transition-state theory on rev-vdW-DF2//r²SCAN+rVV10 run on bare W(110), tetrakis(ethylmethylamido)hafnium adsorbed on a full inhibitor layer of pyridine (bound by pyridine → C5H4N* + ½ H2; 4.7 per nm²), 1.48 nm² cell, gas at 10 Pa (remark: not checked against measurements; with estimated vibrations) finished: log10(equilibrium coverage) of the molecularly adsorbed species at 250 °C, as a fraction of sites and with reactions neglected = -11.5
binary-encounter-Bethe (BEB) theory on Hartree-Fock orbitals with an ωB97M-V threshold run on gaseous As(O)H, name: hydridooxoarsenic (remark: not checked against measurements) finished: electron collisional ionisation rate coefficient in a Maxwellian plasma with kT_e = 2 eV = 1.4e-16 m³/s, electron collisional ionisation rate coefficient in a Maxwellian plasma with kT_e = 3 eV = 1.1e-15 m³/s, electron collisional ionisation rate coefficient in a Maxwellian plasma with kT_e = 5 eV = 7.3e-15 m³/s, electron collisional ionisation rate coefficient in a Maxwellian plasma with kT_e = 10 eV = 3.7e-14 m³/s
PBEsol on r²SCAN geometries run on an extra Ni atom in amorphous Ni50Zr50, relaxed from the largest voids, mean over sites (remark: not checked against measurements; a learned potential made the glass) finished: solution energy relative to bulk Ni = -0.45 eV
rev-vdW-DF2 run on reaction Ta((CH3)3CN)(CH3NCH2)(N(CH3)2)2* → Ta((CH3)3CN)(N(CH3)2)2* + CH3NCH2* on N-terminated ε-TaN(10-11) (remark: this method missed its lab check) finished: activation energy from the adsorbed reactant = 0.26 eV
PBE0-D3(BJ)//ωB97X-D3(BJ) run on dissociative electron attachment to gas-phase Cu(CO)3 producing Cu(CO)2⁻ and CO (remark: not checked against measurements) finished: 0 K thermochemical limit for the reaction = 0.03 eV
PBEsol ΔSCF on r²SCAN geometries run on m-phase ZrO2(010) film between TiN(001) contacts, N atom (bonded to 5 Ti at 2.06 to 2.15 Å; in the electrode's outer plane) in a stack (remark: atoms' shifts narrowly missed their lab check; one small model of the interface; the stack has a lower, rebuilt form; the stack's own moments are left out) finished: Fermi-level-referenced N 1s binding energy (calibrated with one measured line) = 396.85 eV, XPS binding-energy shift of N 1s referenced to the average line in the electrode's interior = -0.42 eV, initial-state N 1s binding-energy shift with respect to the average line position in the electrode interior = -0.34 eV, final-state (screening) contribution to the N 1s binding-energy shift, referenced to the electrode-interior average = -0.08 eV
r²SCAN+rVV10 run on a 5-atom Ni cluster on bare β-Si3N4(0001), lowest form found, unreacted with the surface (remark: this method missed its lab check; an atom lies within the surface; the surface is metastable, as it has a lower form) finished: adatom detachment energy (one atom, final state an isolated adatom) = -0.45 eV
r²SCAN+rVV10 run on unsupported (101) slab of rutile TiO2 (space group P42/mnm) containing 6 cation layers, 2×1 cell, with 2 × (O replaced by 2 F) on each face per 50 Å² cell (remark: not checked against measurements) finished: ⟨dM–O⟩ for surface μ_3-O = 1.97 Å, average Bader charge on surface O atoms bonded to 3 cations = -1.19 e
LAK on r²SCAN geometries run on amorphous InGaZnO4, O atom (of a hydroxyl; neighbours Zn at 2.07 Å (which has 5 O), Zn at 2.09 Å (5 O), In at 2.26 Å (7 O); H at 0.988 Å; 0.99 Å from the defect) at interstitial H (charge +1; as a hydroxyl; nearest metals Zn at 2.2 Å, Zn at 2.4 Å, Zn at 2.7 Å, In at 2.7 Å and In at 2.9 Å) (remark: such values missed their lab check; a learned potential made the glass) finished: nuclear quadrupole coupling constant C_Q of ¹⁷O = -5.42 MHz, EFG asymmetry parameter η = 0.30
transition-state theory on optB88-vdW//r²SCAN+rVV10 run on amorphous HfO2 with 6.7 OH/nm², reaction OH* + aniline → NHPh* + H2O, at a gas pressure of 10 Pa, in a 1.19 nm² simulation cell (remark: not checked against measurements; one patch of a glass that a learned potential made) finished: Arrhenius activation energy for product desorption into the gas phase at 250 °C = 0.58 eV, common logarithm of k_des in s⁻¹ for the volatile product at 250 °C = 10.7
r²SCAN+rVV10 run on α-cristobalite SiO2(101) with 4.9 single silanols per nm², reaction O-Si(nPr)Cl2* + H → O-SiCl2* + C3H8 (ligand's removal by a hydrogen atom; following O-H* + Si(nPr)Cl3 → O-Si(nPr)Cl2* + HCl; the grafted Si is bonded to one O of the surface), 1.63 nm² cell (remark: not checked against measurements) finished: activation barrier relative to the adsorbed state = 1.00 eV, saddle-point energy relative to the separated reactants = 0.99 eV, reverse barrier height with respect to an intermediate = 1.73 eV, Ea,overall incl. desorption (largest energy increase from any state to a later one) = 1.00 eV
RPBE run on CF on clean TiN(100), adsorbed without dissociation, 0.86/nm² (remark: at best metastable, as a reacted form is lower in r2SCAN+rVV10) finished: closest bonding distance of adsorbate C to surface Ti = 2.21 Å